## an isolated pair of neutral Cl and Pt atoms, lowest electronic state found, head-on collision, by centre-of-mass energy
scalar-relativistic Hartree-Fock results
remark: not checked against measurements
closest-approach distance at 300 eV: 0.839 Å
closest-approach distance at 1000 eV: 0.604 Å
closest-approach distance at 3000 eV: 0.4256 Å